{"compound": "ScFe6Sn6 (10-11)", "space_group": "P6/mmm", "system": "2 Sn termination above 3 Fe", "method": "r²SCAN", "outward shift δz of outer Sn atoms with respect to mid-slab [Å]": 0.12}
{"compound": "BiGaIr2S6", "space_group": "P2_1/m", "system": "V_{Bi} defect, at the allowed chemical potentials that minimize its formation energy", "method": "r2SCAN with HSE06 band edges", "remark": "further charges may be stable", "defect formation enthalpy with the Fermi energy at midgap [eV]": 0.95}
{"compound": "cubic diamond (C)", "system": "C_{i}-Al_{C}", "method": "r²SCAN", "remark": "Al_C–C_i(+2) has rearranged away from the named sites", "metastable double donor level (2+/+) above E_v [eV]": 0.95}
{"compound": "SrMgP3O2N5", "space_group": "P2_1/c", "system": "H_{i} defect", "method": "r2SCAN with HSE06 band edges", "transition level (+/-) above E_v [eV]": 3.14, "transition level (+/-) below E_c [eV]": 2.48}